{"compound": "single Co atom on freestanding pristine monolayer 1H-WSe2", "method": "HSE06+rVV10 on r2SCAN+rVV10 geometries", "remark": "not checked against measurements", "permeation barrier across the sheet, referenced to the landing site [eV]": 1.16}
{"compound": "free-standing defect-free h-BN monolayer with one Ag adatom, at 4% biaxial tensile strain", "method": "r2SCAN+rVV10", "remark": "not checked against measurements", "permeation barrier across the sheet, referenced to the landing site [eV]": 7.53}
{"compound": "single Sb atom on freestanding monolayer 1H-MoS2 with a top-and-bottom S pair both substituted by O", "method": "r2SCAN+rVV10", "remark": "not checked against measurements; the saddle is unconfirmed; assumes that the spin changes freely", "permeation barrier across the sheet, referenced to the landing site [eV]": 6.10}
{"compound": "one Nb atom on free-standing graphene with a divacancy whose 4 rim atoms are replaced by N", "method": "r2SCAN+rVV10", "remark": "not checked against measurements; leaving the opening costs more", "permeation barrier across the sheet, referenced to the landing site [eV]": 0.87}
{"compound": "one Re atom on free-standing monolayer h-BN with a single B vacancy", "method": "rev-vdW-DF2 on r2SCAN+rVV10 geometries", "remark": "not checked against measurements; leaving the opening costs more", "permeation barrier across the sheet, referenced to the landing site [eV]": 1.11}
{"compound": "Cs adatom on free-standing graphene with a hexavacancy (one six-membered ring missing) whose 6 rim atoms are replaced by N", "method": "HSE06+rVV10 on r2SCAN+rVV10 geometries", "remark": "not checked against measurements; leaving the opening costs more", "permeation barrier across the sheet, referenced to the landing site [eV]": 0.45}
{"compound": "Cr adatom on freestanding 1H-MoS2 (monolayer) with one Mo atom substituted by Nb", "method": "RPBE on r2SCAN+rVV10 geometries", "remark": "not checked against measurements; assumes that the spin changes freely", "permeation barrier across the sheet, referenced to the landing site [eV]": 3.82}
{"compound": "single Ga atom on unsupported 1H-phase WS2 monolayer with a W vacancy and three of the S atoms bonded to it also missing, cut from the upper face", "method": "HSE06+rVV10 on r2SCAN+rVV10 geometries", "remark": "not checked against measurements; a trap on the path costs more to leave; from below, a trap on the path costs more to leave; leaving the opening costs more", "activation energy for passing through the sheet from above, starting from the landing site [eV]": 0.30, "Ea for penetration of the sheet from below, from the landing site [eV]": 0.22}
{"compound": "one Ag adatom on free-standing monolayer 1H-MoS2 with a 21.8° pentagon-heptagon tilt boundary containing Mo-Mo bonds", "method": "HSE06+rVV10 on r2SCAN+rVV10 geometries", "remark": "not checked against measurements", "permeation barrier across the sheet, referenced to the landing site [eV]": 2.74}
{"compound": "single K atom on freestanding pristine hexagonal bilayer SiO2", "method": "r2SCAN+rVV10", "remark": "not checked against measurements", "permeation barrier across the sheet, referenced to the landing site [eV]": 1.08}
{"compound": "one Cr atom on a substrate-free 1T-HfS2 single layer with an isolated S vacancy in the upper atomic plane of S", "method": "RPBE on r2SCAN+rVV10 geometries", "remark": "not checked against measurements; assumes that the spin changes freely", "activation energy for passing through the sheet from above, starting from the landing site [eV]": 2.19, "Ea for penetration of the sheet from below, from the landing site [eV]": 2.19}
{"compound": "single Sb adatom on freestanding graphene with a trivacancy (V3)", "method": "rev-vdW-DF2 on r2SCAN+rVV10 geometries", "remark": "not checked against measurements; leaving the opening costs more", "permeation barrier across the sheet, referenced to the landing site [eV]": 2.09}
{"compound": "one Bi atom on a free-standing 1H-MoS2 monolayer with an S tetravacancy, two adjacent sites vacant in both the top and bottom faces", "method": "r2SCAN+rVV10", "remark": "not checked against measurements", "permeation barrier across the sheet, referenced to the landing site [eV]": 3.53}
{"compound": "lone Ag atom on a free-standing graphene membrane with a 21.8° tilt grain boundary consisting of pentagons and heptagons", "method": "HSE06+rVV10 on r2SCAN+rVV10 geometries", "remark": "not checked against measurements", "permeation barrier across the sheet, referenced to the landing site [eV]": 8.49}
{"compound": "Fe adatom on a free-standing 1H-WS2 monolayer with a nearest-neighbour S divacancy in the top layer", "method": "HSE06+rVV10 on r2SCAN+rVV10 geometries", "remark": "not checked against measurements", "activation energy for passing through the sheet from above, starting from the landing site [eV]": 4.03, "Ea for penetration of the sheet from below, from the landing site [eV]": 2.41}
{"compound": "one Fe atom on free-standing graphene with a divacancy rebuilt as three pentagons and three heptagons", "method": "HSE06+rVV10 on r2SCAN+rVV10 geometries", "remark": "not checked against measurements; assumes that the spin changes freely", "permeation barrier across the sheet, referenced to the landing site [eV]": 3.27}
{"compound": "single Hf atom on unsupported 1H-phase MoSe2 monolayer with one Mo atom removed", "method": "RPBE on r2SCAN+rVV10 geometries", "remark": "not checked against measurements; a trap on the path costs more to leave; leaving the opening costs more", "permeation barrier across the sheet, referenced to the landing site [eV]": 0.13}
{"compound": "one Sn atom on free-standing pristine monolayer 1H-MoS2", "method": "rev-vdW-DF2 on r2SCAN+rVV10 geometries", "remark": "not checked against measurements; assumes that the spin changes freely", "permeation barrier across the sheet, referenced to the landing site [eV]": 6.20}
{"compound": "single W atom on S-deficient freestanding monolayer 1H-WS2, one S atom removed from the top surface", "method": "HSE06+rVV10 on r2SCAN+rVV10 geometries", "remark": "not checked against measurements; from below, a trap on the path costs more to leave; assumes that the spin changes freely", "activation energy for passing through the sheet from above, starting from the landing site [eV]": 4.08, "Ea for penetration of the sheet from below, from the landing site [eV]": 2.49}
{"compound": "Ni adatom on a free-standing InSe monolayer containing a single top-layer Se vacancy", "method": "HSE06+rVV10 on r2SCAN+rVV10 geometries", "remark": "not checked against measurements; from below, a trap on the path costs more to leave", "activation energy for passing through the sheet from above, starting from the landing site [eV]": 0.87, "Ea for penetration of the sheet from below, from the landing site [eV]": 0.50}
{"compound": "one Mo atom on a substrate-free 1T-PtSe2 single layer with an isolated Se vacancy in the upper atomic plane of Se", "method": "rev-vdW-DF2 on r2SCAN+rVV10 geometries", "remark": "not checked against measurements; from below, a trap on the path costs more to leave; assumes that the spin changes freely; this method shows no barrier at that structure", "Ea for penetration of the sheet from below, from the landing site [eV]": -0.05}
{"compound": "lone Mn atom on a free-standing graphene membrane with a 21.8° tilt grain boundary consisting of pentagons and heptagons", "method": "HSE06+rVV10 on r2SCAN+rVV10 geometries", "remark": "not checked against measurements; assumes that the spin changes freely", "permeation barrier across the sheet, referenced to the landing site [eV]": 5.94}
{"compound": "Mg single atom on pristine GaS monolayer, free-standing", "method": "r2SCAN+rVV10", "remark": "not checked against measurements", "permeation barrier across the sheet, referenced to the landing site [eV]": 1.69}
{"compound": "single Sb atom on freestanding pristine monolayer 1T-SnS2", "method": "HSE06+rVV10 on r2SCAN+rVV10 geometries", "remark": "not checked against measurements", "permeation barrier across the sheet, referenced to the landing site [eV]": 3.01, "cross-layer diffusion barrier from the global-minimum site [eV]": 3.26}
{"compound": "single Ti atom on free-standing pristine h-BN monolayer", "method": "r2SCAN+rVV10", "remark": "not checked against measurements; assumes that the spin changes freely", "permeation barrier across the sheet, referenced to the landing site [eV]": 4.65}
{"compound": "one Ir atom on free-standing single-layer h-BN with a one-ring hole of six atoms, mono-H-terminated at its 6 rim atoms", "method": "HSE06+rVV10 on r2SCAN+rVV10 geometries", "remark": "not checked against measurements; the top is a crossing of two electronic states; a trap on the path costs more to leave; assumes that the spin changes freely; leaving the opening costs more; this method shows no barrier at that structure", "permeation barrier across the sheet, referenced to the landing site [eV]": -0.10}
{"compound": "one Mn atom on a substrate-free 1T-ZrS2 single layer with an isolated S vacancy in the upper atomic plane of S", "method": "HSE06+rVV10 on r2SCAN+rVV10 geometries", "remark": "not checked against measurements", "activation energy for passing through the sheet from above, starting from the landing site [eV]": 1.94, "Ea for penetration of the sheet from below, from the landing site [eV]": 2.01}
{"compound": "one Zr atom on free-standing pristine monolayer h-BN", "method": "r2SCAN+rVV10", "remark": "not checked against measurements; assumes that the spin changes freely", "permeation barrier across the sheet, referenced to the landing site [eV]": 5.42}
{"compound": "single Ni atom on freestanding pristine monolayer 1T-HfSe2", "method": "r2SCAN+rVV10", "remark": "not checked against measurements; may not be converged", "permeation barrier across the sheet, referenced to the landing site [eV]": 1.80}
{"compound": "one Na atom on free-standing monolayer 1H-MoS2 with two neighbouring empty S columns", "method": "rev-vdW-DF2 on r2SCAN+rVV10 geometries", "remark": "not checked against measurements", "permeation barrier across the sheet, referenced to the landing site [eV]": 3.99}
{"compound": "one Mn atom on a substrate-free 1T-TiS2 single layer with an isolated S vacancy in the upper atomic plane of S", "method": "HSE06+rVV10 on r2SCAN+rVV10 geometries", "remark": "not checked against measurements", "activation energy for passing through the sheet from above, starting from the landing site [eV]": 2.01, "Ea for penetration of the sheet from below, from the landing site [eV]": 2.00}
{"compound": "Cd adatom on free-standing monovacancy graphene (one C atom missing)", "method": "RPBE on r2SCAN+rVV10 geometries", "remark": "not checked against measurements", "permeation barrier across the sheet, referenced to the landing site [eV]": 4.61}